Task: estimate the DD-PBE0 on HSE06 geometries result for the (Ge_In + N_O) complex in c-In2O3 (charge +1, spin 1/2, on the In site with 6 O at a mean 2.18 Å, about C1 symmetry, nucleus: In with 6 O at 2.12 to 2.29 Å, 4.06 Å from the atom with the most spin) (remark: this charge is never the stable one; the isotropic part lacks core polarization).
Answer: isotropic ¹¹⁵In hyperfine coupling a -11.5 MHz and axial ¹¹⁵In hyperfine coupling b (A∥ = a + 2b) 0.19 MHz

Task: estimate the r2SCAN on HSE06 geometries result for the (V_Ga + H_i) complex in monoclinic GaInO4Zn (space group P2/m, No. 10) (Ga and Zn ordered in rows, charge -1, spin 1/2, about C1 symmetry, nucleus: In with 6 O at 2.12 to 2.26 Å, 4.76 Å from the atom with the most spin) (remark: this charge is never the stable one; the isotropic part lacks core polarization).
Answer: isotropic ¹¹⁵In hyperfine coupling a -20.7 MHz and axial ¹¹⁵In hyperfine coupling b (A∥ = a + 2b) 0.47 MHz